Computed values

According to r²SCAN, Bi substituting for Ti in TiTaCN in R3m (1 in 13) has a substitution energy E_sub of 8.9 eV. At the HSE06 level, a (11-20)-oriented slab of AlAs2B (~9 Å thick ({110} of the parent cubic lattice), outermost As replaced by Sb) shows an electron affinity χ of 4.1 eV. According to PBEsol, R-niobium pentoxide(1 0 0) (12.9 Å thick) has a surface energy γ of 0.7 J m-2. According to PW91, Ga2MnTi(1 1 0) in Pmmm, No. 47 (8.8 Å thick) has an electronic density of states near the Fermi level (within about 0.2 eV) of 0.897 states/eV per atom, a spin polarization ratio near the Fermi energy of -6.38 % and a largest on-site spin moment of 2.638 μB. At the PBE level, AlAs3Ga2 in P3m1, No. 156 shows a calculated energy band gap of 0.5 eV. According to PET-OMAD-S (machine-learned potential), In5GaP6 in P31m has an arithmetic mean of the Voigt and Reuss shear moduli of 31.52 GPa, an aggregate Young's modulus Y (VRH) of 81.58 GPa, a maximum phonon frequency at Γ (simulation cell) of 342.3 cm^-1, an alloy formation enthalpy from the P63mc parent compounds GaP and InP of 5.456 meV atom⁻¹, a Poisson's ratio (Voigt–Reuss–Hill average) of 0.294 and an empirical-model Hv of 4.759 GPa. At the PBEsol level, GeSi3W2(0 1 0) in Amm2, No. 38 (9.1 Å thick) shows a work function of 4.5 eV. According to PBEsol+U, a two-dimensional structure of MoO2S2W has a calculated energy band gap of 1.2 eV. At the r²SCAN level, the (1 0 0) surface plane of HZO (HfZrO4) in Pmmn, No. 59 (7.1 Å thick) (remark: doubtful: it includes the strain energy of another functional's geometry) shows a surface energy γ of 1.3 J m-2. According to RPBE, Al2C3Zr5 in C2/m, No. 12 has an electronic density of states near the Fermi level (within about 0.4 eV) of 0.340 states/eV per atom. At the PBE level, GeNi2Si(1 0 0) in Pmn21, No. 31 (6.8 Å thick) shows a mean nearest-neighbor separation of 2.295 angstrom, a geometric slab thickness excluding atomic radii of 5.183 angstrom and a shortest nearest-neighbor distance of 2.246 angstrom. According to PBE, As2In5P2Sb(1 0 0) in I-4m2, No. 119 (6.5 Å thick) has an electron affinity χ of 4.5 eV.